DFT results

| Crystal | Symmetry | System | Functional | Remark | Result |
|---|---|---|---|---|---|
| Mg(V$_{x}$Cr$_{1-x}$)$_{2}$O$_{4}$ (x = 0.75) | I4$_{1}$/a | randomly mixed alloy | r2SCAN+U | - | net spin moment 0.00 μB/atom |
| (V$_{x}$Mn$_{1-x}$)$_{2}$O$_{5}$ (x = 0.75) | Pmmn | randomly mixed alloy | r2SCAN+rVV10 | - | net spin moment 0.00 μB/atom |
| Ni$_{x}$Mn$_{1-x}$TiO$_{3}$ (x = 0.75) | R-3 | randomly mixed alloy | r2SCAN+U | - | net spin moment 0.00 μB/atom |
| Sr0.938Cr0.062O | Fm-3m | random alloy | DFT (r2SCAN) | - | net spin moment 0.00 μB/atom |
| Ni0.375Cu0.625WO4 | P2/c | random alloy | r2SCAN+U | - | net spin moment 0.00 μB/atom |
| Ni$_{x}$Cu$_{1-x}$WO$_{4}$ (x = 0.25) | P2/c | randomly mixed alloy | r2SCAN+U | The cell didn't keep the structure that is given, since it was strained by 5%, so its values are those of a distorted form | net spin moment 0.00 μB/atom; volume above Vegard's law -0.5 % |
| Gd$_{x}$Sc$_{1-x}$AlO$_{3}$ (x = 0.125) | Pnma | randomly mixed alloy | DFT (r2SCAN) | - | net spin moment 0.00 μB/atom |
| Gd$_{x}$Y$_{1-x}$NbO$_{4}$ (x = 0.25) | C2/c | randomly mixed alloy | DFT (r2SCAN) | - | net spin moment 0.00 μB/atom |
| Gd$_{2}$TiRuO$_{7}$ | Fd-3m | randomly mixed alloy | DFT (r2SCAN) | - | net spin moment 0.00 μB/atom |
| Lu$_{2}$Ru$_{1.25}$Ti$_{0.75}$O$_{7}$ | Fd-3m | randomly mixed alloy | DFT (r2SCAN) | - | net spin moment 0.00 μB/atom |
| Gd$_{x}$Y$_{1-x}$NbO$_{4}$ (x = 0.875) | C2/c | randomly mixed alloy | DFT (r2SCAN) | - | net spin moment 0.00 μB/atom |
| Mg$_{x}$Mn$_{1-x}$Te (x = 0.625) | P6$_{3}$mc | randomly mixed alloy | r2SCAN+rVV10 | - | net spin moment 0.00 μB/atom |
| Gd$_{x}$Y$_{1-x}$AlO$_{3}$ (x = 0.375) | Pnma | randomly mixed alloy | DFT (r2SCAN) | - | net spin moment 0.00 μB/atom |